Simulation summary

According to PBEsol, WNb₂VC₄ [Pmm2, no. 25] has a bulk modulus of 313 GPa. According to HSE06, Y2Ni2Ga [Immm] (remark: doubtful: it includes the strain energy of another functional's geometry) has a formation energy of -0.59 eV/atom.